Calculated properties

ordered Cd$_{0.8}$Zn$_{0.2}$S in #82, Br$_{S}$ (next to 4 Cd), 1 out of 15 by optPBE-vdW -> ΔE$_{sub}$ 0.6 eV
MgLaCuGa in #216, In$_{Mg}$, 1 out of 8 by GAM (remark: doubtful: it includes the strain energy of another functional's geometry) -> ΔE$_{sub}$ -0.3 eV
Ta2GaC MAX phase in P63/mmc, Cr substituting for Ta, 1 in 16 by LDA (remark: doubtful: it includes the strain energy of another functional's geometry) -> ΔE$_{sub}$ 1.2 eV
Sr$_3$MoO$_6$ in #148, La$_{Sr}$, 1 out of 12 by PBEsol -> ΔE$_{sub}$ -0.9 eV
Ba$_5$La$_3$S$_8$ in #166, Cl$_{S}$ (next to 4 Ba and 2 La), 1 out of 16 by BLYP (remark: doubtful: it includes the strain energy of another functional's geometry) -> ΔE$_{sub}$ 0.8 eV
Mg$_3$HfIn$_4$ in #12, Zn$_{In}$, 1 out of 16 by SevenNet-0 (machine-learned potential) -> ΔE$_{sub}$ 0.1 eV
LiSrBO$_3$ in #14, Ge$_{B}$, 1 out of 4 by HSE06 -> ΔE$_{sub}$ 4.8 eV
La$_3$Pd$_2$NiSn$_3$ in #157, Al$_{Sn}$, 1 out of 9 by PET-OMAD-S (machine-learned potential) -> ΔE$_{sub}$ 0.5 eV
MgZn$_5$S$_4$Se$_2$ in #156, Cl$_{Se}$ (next to 3 Mg and 1 Zn), 1 out of 6 by SevenNet-0+D3(BJ) (machine-learned potential) -> ΔE$_{sub}$ -0.9 eV
Ta$_2$NbCN$_2$ in #156, Zr$_{Nb}$, 1 out of 4 by HSE06 -> ΔE$_{sub}$ 0.4 eV
W2RuNi in P4/mmm, Cu substituting for Ru, 1 in 8 by LDA (remark: doubtful: it includes the strain energy of another functional's geometry) -> ΔE$_{sub}$ 0.8 eV
PuOsB$_2$ in #62, W$_{Pu}$, 1 out of 8 by rVV10 (remark: doubtful: it includes the strain energy of another functional's geometry) -> ΔE$_{sub}$ 2.2 eV